Calculated properties

Q: What does PBE give for matlockite-type YOCl (+3% (110) biaxial strain) (remark: without LO-TO splitting)?
A: The highest phonon wavenumber at q = 0 (without LO–TO splitting) is 517 cm⁻¹.

Q: What does PBE give for tetragonal InAuP2 (indium gold phosphide) (space group P-4m2) (constrained to the InGaP2 lattice) (remark: without LO-TO splitting)?
A: The highest phonon wavenumber at q = 0 (without LO–TO splitting) is 293 cm⁻¹.

Task: estimate the WC result for rock-salt SrS (space group Fm-3m) (+1% uniaxial strain along [001]) (remark: without LO-TO splitting).
Answer: highest phonon wavenumber at q = 0 (without LO–TO splitting) 195 cm⁻¹
In experiments on unstrained SrS (NaCl type, Fm-3m), the zone-centre TO phonon is 194 cm⁻¹.

Q: What does PET-OMat-S (machine-learned potential) give for an atomically thin sheet of ThTe3 (thorium telluride) (remark: without LO-TO splitting)?
A: The highest phonon wavenumber at q = 0 (without LO–TO splitting) is 166 cm⁻¹.

Task: estimate the PBE result for trigonal Cd4Mg2S5Te (space group P3m1) (remark: without LO-TO splitting).
Answer: highest phonon wavenumber at q = 0 (without LO–TO splitting) 373 cm⁻¹

Q: What does MACE-MPA-0+D3(BJ) (machine-learned potential) give for trigonal ordered CuIn0.5Ga0.5O2 (space group P-3m1) (uniaxial [0001] strain of +1%) (remark: without LO-TO splitting)?
A: The highest phonon wavenumber at q = 0 (without LO–TO splitting) is 661 cm⁻¹.

Task: estimate the Stillinger-Weber (force field) result for rhombohedral ordered ZnSe0.5Te0.5 (space group R3m) (-1% (0001) biaxial strain) (remark: without LO-TO splitting).
Answer: highest phonon wavenumber at q = 0 (without LO–TO splitting) 318 cm⁻¹

Task: estimate the PET-OMat-S (machine-learned potential) result for monoclinic intermetallic AuIn3 (space group C2/m) (remark: doubtful; without LO-TO splitting).
Answer: highest phonon wavenumber at q = 0 (without LO–TO splitting) 131 cm⁻¹

Q: What does PBEsol give for rhombohedral MgGeN2 (space group R-3m) (constrained to the MgSnN2 lattice) (remark: without LO-TO splitting)?
A: The highest phonon wavenumber at q = 0 (without LO–TO splitting) is 536 cm⁻¹.

Q: What does PET-OMat-S (machine-learned potential) give for monoclinic intermetallic MnFe2CoPd2 (space group P2/m) (remark: without LO-TO splitting)?
A: The highest phonon wavenumber at q = 0 (without LO–TO splitting) is 252 cm⁻¹.

Q: What does PBEsol give for rock-salt TiN (space group Fm-3m) (remark: without LO-TO splitting)?
A: The highest phonon wavenumber at q = 0 (without LO–TO splitting) is 535 cm⁻¹.

Q: What does PBE give for trigonal CoNiTe2 (cobalt nickel telluride) (space group P-3m1) (remark: without LO-TO splitting)?
A: The highest phonon wavenumber at q = 0 (without LO–TO splitting) is 206 cm⁻¹.